DFT results

Q: What does MACE-MPA-0 (machine-learned potential) give for CaCO3 (Pnma)?
A: The formation energy from the elements is -2.45 eV/atom.
Measurements on CaCO3 (Pnma) find a formation enthalpy of -2.502 eV/atom (BaCO3 type, 298 K).

Task: estimate the DFT (r2SCAN) result for Mo2RuIrO8 (P2/m).
Answer: formation energy from the elements -1.58 eV/atom

Q: What does r2SCAN+SOC give for AuSn$_2$Sb$_2$ (Aea2, orthorhombic) (remark: doubtful: it includes the strain energy of another functional's geometry)?
A: The formation energy from the elements is 0.11 eV/atom.

Task: estimate the DFT (PBE) result for InAl$_3$O$_6$ (Cm, monoclinic) (remark: doubtful: it includes the strain energy of another functional's geometry).
Answer: formation energy from the elements -2.55 eV/atom